Computed values

Calculations on a defect pair of vanadium incorporated on the Si sublattice and P incorporated on the C sublattice in 4H-SiC (4H polytype, charge +2, on the C site with 4 Si at 1.89 Å and the Si site with 4 C at 1.88 to 1.89 Å, atom: V with 4 C at 1.90 to 2.31 Å, 1 P at 2.34 Å and 3 Si at 2.62 to 2.63 Å, part of the defect) with PBEsol ΔSCF on r2SCAN geometries (remark: such values missed their lab check, which had only other elements; less sure, as charge may have moved towards the hole) yield a 2p binding-energy shift of V with respect to vanadium (V) on a Si site, q = +1 of 0.13 eV.